Calculated properties

Rh2Sn on top of GaN (000-1) by r2SCAN with HSE06 band edges (remark: this method failed its lab check) → electron barrier 1.90 eV, hole barrier 1.25 eV
Ba3As14 (001)/Zr3GeO8 (001) interface by r2SCAN+rVV10 → work of separation 0.16 J/m², shortest distance across 1.87 Å, interface dipole 0.56 eV
junction between Ge and AlSb0.375P0.625, pseudomorphic on Ge(110) by HSE06 with spin–orbit coupling → hole barrier from the first layer into the second 0.770 eV, theoretical first layer's gap 0.716 eV, theoretical second layer's gap 1.252 eV
BaPd (010)/ZnSe2 (100) interface by r2SCAN+rVV10 → shortest distance across 2.49 Å, interface dipole -3.10 eV
Pbam PbZrO3(001) on Fd-3m MgAl2O4(100) by r2SCAN+rVV10 → shortest distance across 1.89 Å
Fm-3m LaS(100) on Pnma LaYO3(100) by r2SCAN+rVV10 → shortest distance across 2.36 Å, interface dipole 0.09 eV
LaPd3 (100)/HfGeO4 (001) interface by r2SCAN+rVV10 (remark: this method failed a lab check: work of separation) → work of separation 1.81 J/m²
Ni3P (110)/HfSiO4 (100) interface by r2SCAN+rVV10 → shortest distance across 1.94 Å, interface dipole 0.10 eV
C54-TiSi2(010)/Si(001) interface by HSE06 (remark: an idealized interface; the same calculation in r2SCAN failed its lab check) → electron barrier 0.38 eV, hole barrier 0.77 eV
ZrSi (001)/AgAuF4 (112) interface by r2SCAN+rVV10 → shortest distance across 1.70 Å, interface dipole -2.79 eV
CoGa (110)/Pd7Se2 (001) interface by r2SCAN+rVV10 → work of separation 2.54 J/m², shortest distance across 2.36 Å, contact potential 0.06 eV
P4/mmm MnPt(001) on I4/mmm ZrAl3(001) by r2SCAN+rVV10 → work of separation 5.46 J/m², shortest distance across 2.59 Å, contact potential 0.90 eV
PrAlO3 (01-12)/tetragonal HfO2 (100) interface by r2SCAN+rVV10 → shortest distance across 1.98 Å
Cu2ZnSiTe4 (110) with a Na2Se (110) overlayer by r2SCAN+rVV10 with HSE06 band edges → valence offset (film less substrate) -0.88 eV, conduction offset (film less substrate) 1.19 eV
Sn(100) on Hf-ended HfB2(0001) (aluminium diboride structure) by r2SCAN+rVV10 → work of separation 3.21 J/m², spacing 2.43 Å
Ni3Si (100)/Ag3Sn (001) interface by r2SCAN+rVV10 → work of separation 3.22 J/m², shortest distance across 2.45 Å, contact potential 0.61 eV